Simulation summary

[r²SCAN] indium orthovanadate (InVO4) (P-1): density = 5.61 g/cm³, cohesive energy = 5.30 eV/atom; vs lab value: InVO4 (phase not stated): density = 4.61 g/cm³ (crystalline phase)
[r2SCAN+rVV10] Al12O17 (Cmcm): density = 3.22 g/cm³, energy above competing phases = 128 meV/atom, cohesive energy = 6.38 eV/atom
[r²SCAN] CsSc3Te4 (R-3m): density = 5.22 g/cm³, energy above competing phases = -3 meV/atom, cohesive energy = 4.14 eV/atom, states at Fermi level = 0.34 per eV per atom
[r2SCAN+U] Mo5O12 (P213): density = 3.43 g/cm³, energy above competing phases = 13 meV/atom
[r²SCAN] Sr3YScO6 (R-3c): density = 5.00 g/cm³, energy above competing phases = 29 meV/atom, cohesive energy = 6.15 eV/atom
[revTPSS] Ta4VC5 (I4/m): density = 13.01 g/cm³, states at Fermi level = 0.41 per eV per atom
[r²SCAN] YZnAsO (P4/nmm): density = 5.91 g/cm³, energy above competing phases = -24 meV/atom, cohesive energy = 4.85 eV/atom
[r²SCAN] PdHf7O16 (P1): density = 9.98 g/cm³, energy above competing phases = 57 meV/atom, cohesive energy = 7.25 eV/atom
[r²SCAN] Fe6GeSb3 (R3m): density = 7.92 g/cm³, energy above competing phases = 113 meV/atom, cohesive energy = 3.88 eV/atom, states at Fermi level = 0.26 per eV per atom
[r²SCAN] KMoO3F (P21/m): density = 3.52 g/cm³, energy above competing phases = 6 meV/atom, cohesive energy = 5.07 eV/atom
[r2SCAN+rVV10] IrP2O6 (C2/c): density = 5.17 g/cm³, energy above competing phases = 101 meV/atom, cohesive energy = 5.32 eV/atom
[r2SCAN+rVV10] InHf2ZrS6 (P-31m): density = 4.84 g/cm³, energy above competing phases = 48 meV/atom, cohesive energy = 5.62 eV/atom, states at Fermi level = 0.31 per eV per atom
[r2SCAN+rVV10] magnesium bismuthate (Bi2MgO6) (P-31m): density = 7.27 g/cm³, cohesive energy = 3.93 eV/atom
[r2SCAN+rVV10] Li5Be4Mo8Si12N32 (C2/m): density = 4.60 g/cm³, energy above competing phases = 70 meV/atom, cohesive energy = 5.74 eV/atom, states at Fermi level = 0.12 per eV per atom
[HSE06] Nd5Al3Ti3O18 (C2/m): density = 6.24 g/cm³, energy above competing phases = 26 meV/atom
[r2SCAN+rVV10] K12Cd5BeTe11 (P1): density = 3.76 g/cm³, energy above competing phases = 60 meV/atom, cohesive energy = 2.65 eV/atom
[r²SCAN] Li2Ag3Zn2AlF12 (I41/a): density = 4.80 g/cm³, energy above competing phases = 51 meV/atom, cohesive energy = 3.93 eV/atom
[r2SCAN+rVV10] NaLiAl3SbTe4 (Pm): density = 4.07 g/cm³, energy above competing phases = 18 meV/atom, cohesive energy = 3.36 eV/atom
[r2SCAN+rVV10] pyrite-type CdS2: density = 4.66 g/cm³, energy above competing phases = 20 meV/atom, cohesive energy = 3.00 eV/atom
[r²SCAN] Be2B2O5 (Pbcn): density = 2.20 g/cm³, energy above competing phases = 82 meV/atom, cohesive energy = 6.48 eV/atom
[r²SCAN] Yb2Ta7C8 (P-3m1): density = 13.33 g/cm³, energy above competing phases = 50 meV/atom, cohesive energy = 7.72 eV/atom, states at Fermi level = 0.43 per eV per atom
[r2SCAN+D4] SiTeSe (P21/c): density = 4.16 g/cm³, energy above competing phases = 14 meV/atom
[r²SCAN] HgCd2BeO4 (Pmn21): density = 7.71 g/cm³, energy above competing phases = 134 meV/atom, cohesive energy = 3.57 eV/atom
[r2SCAN+rVV10] Tb5Ag2Sb (I4/mcm): density = 8.92 g/cm³, energy above competing phases = 24 meV/atom, states at Fermi level = 0.81 per eV per atom
[r2SCAN+rVV10] HgZn15Ga2Al2S16Cl12 (P2): density = 3.69 g/cm³, energy above competing phases = 25 meV/atom, cohesive energy = 3.32 eV/atom
[r2SCAN+rVV10] B1 barium monotelluride: density = 5.10 g/cm³, energy above competing phases = -314 meV/atom, cohesive energy = 4.48 eV/atom; vs lab value: density = 5.13 g/cm³ (298 K), cohesive energy = 707 kJ/mol, or 3.66 eV per atom (heats of formation)
[r²SCAN] gadolinium titanium niobate (GdTiNbO6) (Pna21): density = 6.10 g/cm³, energy above competing phases = 4 meV/atom, cohesive energy = 6.96 eV/atom
[r2SCAN+rVV10] Sr2Ca2Be3(SO4)F12 (P-4m2): density = 3.28 g/cm³, energy above competing phases = 30 meV/atom, cohesive energy = 5.43 eV/atom
[r²SCAN] Hf7Sn2N6 (P-6m2): density = 12.52 g/cm³, energy above competing phases = 66 meV/atom, cohesive energy = 6.84 eV/atom, states at Fermi level = 0.25 per eV per atom
[r²SCAN] Ca9W2O9 (P4/nmm): density = 5.17 g/cm³, cohesive energy = 5.82 eV/atom, states at Fermi level = 0.059 per eV per atom
[r²SCAN] Mn8Ir9Au5Al4 (Cmmm): density = 14.28 g/cm³, energy above competing phases = 44 meV/atom, cohesive energy = 5.23 eV/atom, states at Fermi level = 0.33 per eV per atom
[r²SCAN] Mn2SiN3 (Cmc21): density = 4.64 g/cm³, energy above competing phases = 86 meV/atom, cohesive energy = 5.06 eV/atom, states at Fermi level = 0.12 per eV per atom